DFT results

[transition-state theory on HSE06-D3(BJ)//r2SCAN+rVV10] methylated amorphous SiO2 (a model of SiOCH), with 2.8 Si-CH3 and 1.4 OH per nm², reaction [C5H15N2Si]* + Ru(tmm)(CO)3 → [C5H15N2Si]Ru(tmm)(CO)2* + CO (Ru(tmm)(CO)3 = tricarbonyl(trimethylenemethane)ruthenium) at a full inhibitor layer of tris(dimethylamino)(methyl)silane (bound by SiMe(NMe2)3 + H* → SiC5H15N2* + C2H7N; 0.7 per nm²), 1.45 nm² cell, gas at 10 Pa (remark: not checked against measurements; an unconfirmed saddle; one patch of a glass that a learned potential made; the slab may have a lower form; with estimated vibrations): log10 of the rate constant of the reaction from the adsorbed state in s⁻¹ (250 °C) = -7.3